Computed values

| compound | space group | system | method | calculated smallest direct gap [eV] |
|---|---|---|---|---|
| AlInSe$_2$ | Cm, #8 | -1% axial strain in the [100] direction | PBE0@PBE | 2.609 |